DFT results

Formula & Symmetry & Theory & Remark & Result & observed \\
\hline
trigonal Fe$_{2}$Co$_{3}$Ga & P$\bar{3}$m1 & r²SCAN & - & largest atomic moment 3.00 μB; magnetisation 1.71 T; size of the spin polarisation at Fermi level 64 %; lead of parallel spins over the best other order 116 meV per magnetic atom & - \\
triclinic Ni$_{5}$(SeO$_{3}$)$_{4}$Br$_{2}$ & P$\bar{1}$ & r2SCAN+U & - & largest atomic moment 1.69 μB; magnetisation 0.00 T; lead of parallel spins over the best other order -9 meV per magnetic atom & - \\
orthorhombic ThFeAl & Imma & r²SCAN & - & largest atomic moment 2.67 μB; magnetisation 0.00 T; size of the spin polarisation at Fermi level 0.00 %; lead of parallel spins over the best other order -29 meV per magnetic atom & - \\
orthorhombic V$_{5}$Co & Cmmm & r²SCAN & - & largest atomic moment 1.20 μB; magnetisation 0.04 T; size of the spin polarisation at Fermi level 27 %; lead of parallel spins over the best other order 30 meV per magnetic atom & - \\
cubic Ti$_{6}$InSb & Pm$\bar{3}$ & r²SCAN & - & largest atomic moment 0.82 μB; magnetisation 0.56 T; size of the spin polarisation at Fermi level 4 %; lead of parallel spins over the best other order 10 meV per magnetic atom & - \\
manganosite (MnO) & - & HSE06 & - & largest atomic moment 4.25 μB; magnetisation 0.00 T; lead of parallel spins over the best other order -89 meV per magnetic atom & ordered moment 4.79 μB (for Mn) \\
orthorhombic CoCrO$_{4}$ & Cmcm & r2SCAN+U & - & largest atomic moment 2.58 μB; magnetisation 0.00 T; lead of parallel spins over the best other order -6 meV per magnetic atom & - \\
orthorhombic Ac$_{2}$MnO$_{5}$ & Pnma & r2SCAN+rVV10 & - & largest atomic moment 2.40 μB; magnetisation 0.00 T; lead of parallel spins over the best other order -13 meV per magnetic atom & - \\
La4SiO2 & Cmcm & r²SCAN & the magnetic order is undecided & largest atomic moment 0.09 μB; magnetisation 0.06 T; size of the spin polarisation at Fermi level 15 % & - \\
tetragonal Ni$_{4}$Cd & I4/m & r²SCAN & - & largest atomic moment 0.64 μB; magnetisation 0.44 T; size of the spin polarisation at Fermi level 65 %; lead of parallel spins over the best other order 16 meV per magnetic atom & - \\
FeAlTiO5 & Cmc21 & r2SCAN+U & - & largest atomic moment 3.88 μB; magnetisation 0.00 T; lead of parallel spins over the best other order -95 meV per magnetic atom & - \\
hexagonal Ta$_{2}$Fe$_{3}$Ge & P6$_{3}$/mmc & r²SCAN & - & largest atomic moment 2.28 μB; magnetisation 0.00 T; size of the spin polarisation at Fermi level 0.00 %; lead of parallel spins over the best other order -17 meV per magnetic atom & - \\
monoclinic Ni$_{2}$V$_{4}$O$_{9}$ & Cc & r2SCAN+U & the magnetic order is undecided & largest atomic moment 1.65 μB; magnetisation 0.16 T; lead of parallel spins over the best other order -22.3 meV per magnetic atom & - \\
tetragonal Mn$_{2}$GaGe & I4mm & r²SCAN & - & largest atomic moment 3.52 μB; magnetisation 0.01 T; size of the spin polarisation at Fermi level 29 % & - \\
tetragonal LiTiVO$_{4}$ & P4$_{3}$22 & r2SCAN+U & - & largest atomic moment 1.48 μB; magnetisation 0.00 T; lead of parallel spins over the best other order -5 meV per magnetic atom & - \\
rhombohedral ordered Zr$_{0.75}$Ti$_{0.25}$Fe$_{2}$ & R3m & r²SCAN & - & largest atomic moment 2.53 μB; magnetisation 0.94 T; size of the spin polarisation at Fermi level 4 % & - \\